Simulation summary

Calculations on the cubic CuI(110)/tetragonal ZnSnAs2(110) interface with r2SCAN+rVV10 (remark: not checked against measurements) yield a VBO (CuI relative to ZnSnAs2) of 0.16 eV and a CBO (CuI relative to ZnSnAs2) of 1.42 eV.
Calculations on the chalcopyrite MgGeP2(001)/tetragonal ZnSnP2(100) interface with r2SCAN+rVV10 with dielectric-dependent hybrid r2SCAN band edges (remark: not checked against measurements) yield a VBO (MgGeP2 relative to ZnSnP2) of -0.37 eV and a CBO (MgGeP2 relative to ZnSnP2) of 0.12 eV.
With HSE06, we obtain for the tetragonal Ga2AsP(001) [zincblende (100)]/tetragonal ZnGeP2(100) interface, fit 4 (remark: not checked against measurements) a VBO (Ga2AsP relative to ZnGeP2) of 0.21 eV and a CBO (Ga2AsP relative to ZnGeP2) of 0.11 eV.
Calculations on the cubic ScPdSb(110)/cubic InAs(110) interface with r2SCAN+rVV10 with HSE06 band edges yield a VBO (ScPdSb relative to InAs) of 1.17 eV and a CBO (ScPdSb relative to InAs) of 1.28 eV.